Computed values

NH adsorbed on W(110) | rev-vdW-DF2 | minimum adsorbate–surface N–W distance 2.11 Å | N-H bond length of the adsorbed species 1.02 Å